Simulation summary

SnSiGe2C (No. 8) by BLYP (remark: doubtful: it includes the strain energy of another functional's geometry) → energy of mixing from SnSi3C and SnGe3C in the Cm structure 43.35 meV/atom